Computed values

monoclinic CsSbF4 (C2) by DFT (LDA) → CBM effective mass 1.39 m₀
monoclinic SrTiAs2O8 (C2/c), lattice parameters set to SrTiP2O8 values by DFT-r2SCAN → CBM effective mass 1.70 m₀